First-principles data

- ZrMn₄Si₂ in P4₂/mnm, tetragonal: PBE formation energy -0.48 eV per atom
- ordered Ca₀.₅Sr₀.₅Ti₀.₅Zr₀.₅O₃ in F4̄3m, cubic: PBEsol formation energy -3.27 eV per atom
- CoNi₃Ge₂Si₂ in P4mm, tetragonal: PBE (remark: doubtful: it includes the strain energy of another functional's geometry) formation energy -0.28 eV per atom
- Cs₆Cr₂O₇ in P2₁/c, monoclinic: PBE+U formation energy -1.88 eV per atom